Simulation summary

We ran r2SCAN meta-GGA on Heusler Au$_2$InY (space group Fm$\bar{3}$m) (r2SCAN lattice parameters and atomic positions) and found that its ballistic conductance per unit area across the (001) plane is 0.635 ×10¹⁵ S/m², its ballistic conductance per unit area across the (110) plane is 0.631 ×10¹⁵ S/m² and its ballistic conductance per unit area across the (111) plane is 0.671 ×10¹⁵ S/m².
We ran r2SCAN meta-GGA on AlHf$_3$N (space group Cmcm) (DFT-r2SCAN optimised structure, a$_0$ < c$_0$ < b$_0$) and found that its ballistic conductance per unit area across the (111) plane is 0.672 ×10¹⁵ S/m².
When δ-Ga$_3$Ni$_5$ (a < b setting) is calculated with r2SCAN meta-GGA (remark: not checked against measurements), the ballistic conductance per unit area across the (111) plane is 0.582 ×10¹⁵ S/m² and the ⟨G/A⟩ in the ballistic limit, averaged over all plane normals is 0.577 ×10¹⁵ S/m².
When Be$_2$Zr (space group P6/mmm) (r2SCAN lattice parameters and atomic positions) is calculated with HSE06 hybrid DFT (remark: the lattice has imaginary phonons at 295 K in one or more functionals), the ballistic conductance per unit area across the (0001) plane is 0.910 ×10¹⁵ S/m², the ballistic conductance per unit area across the (10$\bar{1}$0) plane is 0.656 ×10¹⁵ S/m², the ballistic conductance per unit area across the (11$\bar{2}$0) plane is 0.670 ×10¹⁵ S/m² and the ballistic conductance per unit area across the (10$\bar{1}$1) plane is 0.826 ×10¹⁵ S/m².
When NbPV (space group Pnma) (r2SCAN-relaxed structure, b < a < c) is calculated with DFT (PBEsol), the ballistic conductance per unit area across the (111) plane is 0.635 ×10¹⁵ S/m².
We ran r2SCAN meta-GGA on LaZn$_2$ (space group Imma) (DFT-r2SCAN optimised structure, a$_0$ < c$_0$ < b$_0$) and found that its ballistic conductance per unit area across the (001) plane is 0.492 ×10¹⁵ S/m², its ballistic conductance per unit area across the (100) plane is 0.523 ×10¹⁵ S/m², its ballistic conductance per unit area across the (010) plane is 0.545 ×10¹⁵ S/m², its ballistic conductance per unit area across the (110) plane is 0.559 ×10¹⁵ S/m², its ballistic conductance per unit area across the (101) plane is 0.519 ×10¹⁵ S/m² and its ballistic conductance per unit area across the (011) plane is 0.532 ×10¹⁵ S/m².
When Li$_2$MgPb (space group Fm$\bar{3}$m) (r2SCAN lattice parameters and atomic positions) is calculated with LAK, the ballistic conductance per unit area across the (001) plane is 0.397 ×10¹⁵ S/m², the ballistic conductance per unit area across the (110) plane is 0.424 ×10¹⁵ S/m² and the ballistic conductance per unit area across the (111) plane is 0.432 ×10¹⁵ S/m².
We ran r2SCAN meta-GGA on In$_{11}$Sr$_3$ (space group Immm) (r2SCAN-relaxed structure, a < b < c) and found that its ballistic conductance per unit area across the (001) plane is 0.354 ×10¹⁵ S/m², its ballistic conductance per unit area across the (100) plane is 0.379 ×10¹⁵ S/m², its ballistic conductance per unit area across the (010) plane is 0.314 ×10¹⁵ S/m², its ballistic conductance per unit area across the (110) plane is 0.374 ×10¹⁵ S/m², its ballistic conductance per unit area across the (101) plane is 0.376 ×10¹⁵ S/m² and its ballistic conductance per unit area across the (011) plane is 0.344 ×10¹⁵ S/m².
We ran r2SCAN meta-GGA on LuOs3B2 (space group P6/mmm) (r2SCAN structure) and found that its ballistic conductance per unit area across the (0001) plane is 0.708 ×10¹⁵ S/m², its ballistic conductance per unit area across the (10$\bar{1}$0) plane is 0.540 ×10¹⁵ S/m², its ballistic conductance per unit area across the (11$\bar{2}$0) plane is 0.540 ×10¹⁵ S/m² and its ballistic conductance per unit area across the (10$\bar{1}$1) plane is 0.669 ×10¹⁵ S/m².
When SrZn$_5$ (space group P6/mmm) (r2SCAN lattice parameters and atomic positions) is calculated with HSE06 hybrid DFT, the ballistic conductance per unit area across the (0001) plane is 0.579 ×10¹⁵ S/m², the ballistic conductance per unit area across the (10$\bar{1}$0) plane is 0.538 ×10¹⁵ S/m², the ballistic conductance per unit area across the (11$\bar{2}$0) plane is 0.567 ×10¹⁵ S/m² and the ballistic conductance per unit area across the (10$\bar{1}$1) plane is 0.642 ×10¹⁵ S/m².
We ran HSE06 hybrid DFT on L12 Pd$_3$Ti (space group Pm$\bar{3}$m) (r2SCAN lattice parameters and atomic positions) and found that its ballistic conductance per unit area across the (001) plane is 0.234 ×10¹⁵ S/m², its ballistic conductance per unit area across the (110) plane is 0.238 ×10¹⁵ S/m² and its ballistic conductance per unit area across the (111) plane is 0.237 ×10¹⁵ S/m².
When ZnZr$_2$ (space group I4/mmm) (r2SCAN lattice parameters and atomic positions) is calculated with r2SCAN meta-GGA (remark: the lattice has imaginary phonons at 295 K in one or more functionals), the ballistic conductance per unit area across the (001) plane is 0.491 ×10¹⁵ S/m², the ballistic conductance per unit area across the (100) plane is 0.697 ×10¹⁵ S/m², the ballistic conductance per unit area across the (110) plane is 0.665 ×10¹⁵ S/m², the ballistic conductance per unit area across the (101) plane is 0.686 ×10¹⁵ S/m² and the ballistic conductance per unit area across the (111) plane is 0.661 ×10¹⁵ S/m².
When kotulskite (PdTe) (space group P63/mmc) (r2SCAN structure) is calculated with LAK, the ballistic conductance per unit area across the (0001) plane is 0.887 ×10¹⁵ S/m², the ballistic conductance per unit area across the (10$\bar{1}$0) plane is 0.581 ×10¹⁵ S/m², the ballistic conductance per unit area across the (11$\bar{2}$0) plane is 0.606 ×10¹⁵ S/m² and the ballistic conductance per unit area across the (10$\bar{1}$1) plane is 0.658 ×10¹⁵ S/m².
We ran r²SCAN+SOC on SSb$_3$Zr$_5$ (space group P6$_3$/mcm) (r2SCAN lattice parameters and atomic positions) and found that its ballistic conductance per unit area across the (0001) plane is 0.378 ×10¹⁵ S/m², its ballistic conductance per unit area across the (10$\bar{1}$0) plane is 0.241 ×10¹⁵ S/m², its ballistic conductance per unit area across the (11$\bar{2}$0) plane is 0.245 ×10¹⁵ S/m² and its ballistic conductance per unit area across the (10$\bar{1}$1) plane is 0.344 ×10¹⁵ S/m².
We ran r²SCAN+SOC on B$_6$Rh$_8$Sr$_3$ (space group Fmmm) (r2SCAN-relaxed structure, a < b < c) and found that its ballistic conductance per unit area across the (111) plane is 0.337 ×10¹⁵ S/m².
We ran r²SCAN+SOC on AlCaPd (space group Pbcm) (r2SCAN-relaxed structure, c < a < b) and found that its ballistic conductance per unit area across the (111) plane is 0.339 ×10¹⁵ S/m².
We ran HSE06 hybrid DFT on ZrCu2Cd (space group Fm-3m) (r2SCAN structure) and found that its ballistic conductance per unit area across the (001) plane is 0.407 ×10¹⁵ S/m², its ballistic conductance per unit area across the (110) plane is 0.430 ×10¹⁵ S/m² and its ballistic conductance per unit area across the (111) plane is 0.444 ×10¹⁵ S/m².
When Ge$_4$La$_3$Li$_4$ (space group Immm) (r2SCAN-relaxed structure, a < b < c) is calculated with LAK, the ballistic conductance per unit area across the (001) plane is 0.173 ×10¹⁵ S/m², the ballistic conductance per unit area across the (100) plane is 0.266 ×10¹⁵ S/m², the ballistic conductance per unit area across the (010) plane is 0.127 ×10¹⁵ S/m², the ballistic conductance per unit area across the (110) plane is 0.242 ×10¹⁵ S/m², the ballistic conductance per unit area across the (101) plane is 0.263 ×10¹⁵ S/m² and the ballistic conductance per unit area across the (011) plane is 0.156 ×10¹⁵ S/m².
When GeNi$_2$P (space group Pbcm) (r²SCAN geometry, cell setting with c < b < a) is calculated with LAK, the ballistic conductance per unit area across the (111) plane is 0.716 ×10¹⁵ S/m².
When ε-Cu$_3$Sn (space group Pmmn) (DFT-r2SCAN optimised structure, a$_0$ < c$_0$ < b$_0$) is calculated with DFT (PBEsol), the ballistic conductance per unit area across the (001) plane is 0.733 ×10¹⁵ S/m², the ballistic conductance per unit area across the (100) plane is 0.750 ×10¹⁵ S/m², the ballistic conductance per unit area across the (010) plane is 0.798 ×10¹⁵ S/m², the ballistic conductance per unit area across the (110) plane is 0.793 ×10¹⁵ S/m², the ballistic conductance per unit area across the (101) plane is 0.785 ×10¹⁵ S/m² and the ballistic conductance per unit area across the (011) plane is 0.755 ×10¹⁵ S/m².
When Ti2AlC MAX phase (space group P63/mmc) is calculated with TASK (remark: not checked against measurements), the ballistic conductance per unit area across the (0001) plane is 0.187 ×10¹⁵ S/m², the ballistic conductance per unit area across the (10$\bar{1}$0) plane is 0.544 ×10¹⁵ S/m², the ballistic conductance per unit area across the (11$\bar{2}$0) plane is 0.523 ×10¹⁵ S/m², the ballistic conductance per unit area across the (10$\bar{1}$1) plane is 0.540 ×10¹⁵ S/m² and the ⟨G/A⟩ in the ballistic limit, averaged over all plane normals is 0.457 ×10¹⁵ S/m².
We ran r2SCAN meta-GGA on BaHg (space group Pm$\bar{3}$m) (r2SCAN lattice parameters and atomic positions) and found that its ballistic conductance per unit area across the (001) plane is 0.485 ×10¹⁵ S/m², its ballistic conductance per unit area across the (110) plane is 0.522 ×10¹⁵ S/m² and its ballistic conductance per unit area across the (111) plane is 0.547 ×10¹⁵ S/m².
We ran LAK on C54 TiGe2 (space group Fddd) (r2SCAN structure, axes a < b < c) and found that its ballistic conductance per unit area across the (001) plane is 0.474 ×10¹⁵ S/m², its ballistic conductance per unit area across the (100) plane is 0.580 ×10¹⁵ S/m², its ballistic conductance per unit area across the (010) plane is 0.503 ×10¹⁵ S/m², its ballistic conductance per unit area across the (110) plane is 0.560 ×10¹⁵ S/m², its ballistic conductance per unit area across the (101) plane is 0.550 ×10¹⁵ S/m² and its ballistic conductance per unit area across the (011) plane is 0.531 ×10¹⁵ S/m².
We ran r²SCAN+SOC on Au$_2$Lu$_5$Te$_2$ (space group Cmce) (r2SCAN-relaxed structure, b < c < a) (remark: without dispersion, so weakly bound layers or chains may lie too far apart) and found that its ballistic conductance per unit area across the (111) plane is 0.168 ×10¹⁵ S/m².
We ran r2SCAN meta-GGA on Al$_2$CaZn$_2$ (space group I4/mmm) (r2SCAN lattice parameters and atomic positions) and found that its ballistic conductance per unit area across the (001) plane is 0.572 ×10¹⁵ S/m², its ballistic conductance per unit area across the (100) plane is 0.634 ×10¹⁵ S/m², its ballistic conductance per unit area across the (110) plane is 0.637 ×10¹⁵ S/m², its ballistic conductance per unit area across the (101) plane is 0.659 ×10¹⁵ S/m² and its ballistic conductance per unit area across the (111) plane is 0.645 ×10¹⁵ S/m².
We ran LAK on Sr2Rh5B4 (space group Fmmm) (r2SCAN structure, axes a < b < c) and found that its ballistic conductance per unit area across the (001) plane is 0.365 ×10¹⁵ S/m², its ballistic conductance per unit area across the (100) plane is 0.398 ×10¹⁵ S/m², its ballistic conductance per unit area across the (010) plane is 0.348 ×10¹⁵ S/m², its ballistic conductance per unit area across the (110) plane is 0.397 ×10¹⁵ S/m², its ballistic conductance per unit area across the (101) plane is 0.391 ×10¹⁵ S/m² and its ballistic conductance per unit area across the (011) plane is 0.378 ×10¹⁵ S/m².
We ran HSE06 hybrid DFT on Fe3Al2Si4 (space group Cmcm) (r2SCAN structure, axes a < c < b) and found that its ballistic conductance per unit area across the (111) plane is 0.491 ×10¹⁵ S/m².
When HfMoSi (space group Pnma) (r2SCAN-relaxed structure, b < a < c) is calculated with HSE06 hybrid DFT, the ballistic conductance per unit area across the (111) plane is 0.292 ×10¹⁵ S/m².
When Ga$_2$Y (space group P6/mmm) (r2SCAN lattice parameters and atomic positions) is calculated with r²SCAN+SOC (remark: the lattice has imaginary phonons at 295 K in one or more functionals), the ballistic conductance per unit area across the (0001) plane is 0.402 ×10¹⁵ S/m², the ballistic conductance per unit area across the (10$\bar{1}$0) plane is 0.496 ×10¹⁵ S/m², the ballistic conductance per unit area across the (11$\bar{2}$0) plane is 0.495 ×10¹⁵ S/m² and the ballistic conductance per unit area across the (10$\bar{1}$1) plane is 0.477 ×10¹⁵ S/m².
When BLuNi$_4$ (space group P6/mmm) is calculated with HSE06 hybrid DFT (remark: not checked against measurements; this method has a lower state, which isn't used), the ballistic conductance per unit area across the (0001) plane is 0.624 ×10¹⁵ S/m², the ballistic conductance per unit area across the (10$\bar{1}$0) plane is 0.322 ×10¹⁵ S/m², the ballistic conductance per unit area across the (11$\bar{2}$0) plane is 0.328 ×10¹⁵ S/m², the ballistic conductance per unit area across the (10$\bar{1}$1) plane is 0.466 ×10¹⁵ S/m² and the ⟨G/A⟩ in the ballistic limit, averaged over all plane normals is 0.462 ×10¹⁵ S/m².
When C$_7$Re$_2$Sc$_5$ (space group Cmmm) (r2SCAN-relaxed structure, c < a < b) is calculated with LAK, the ballistic conductance per unit area across the (001) plane is 0.271 ×10¹⁵ S/m², the ballistic conductance per unit area across the (100) plane is 0.370 ×10¹⁵ S/m², the ballistic conductance per unit area across the (010) plane is 0.0874 ×10¹⁵ S/m², the ballistic conductance per unit area across the (110) plane is 0.327 ×10¹⁵ S/m², the ballistic conductance per unit area across the (101) plane is 0.302 ×10¹⁵ S/m² and the ballistic conductance per unit area across the (011) plane is 0.267 ×10¹⁵ S/m².
We ran LAK on CaAg2 (space group Imma) (r2SCAN structure, axes a < b < c) and found that its ballistic conductance per unit area across the (111) plane is 0.531 ×10¹⁵ S/m².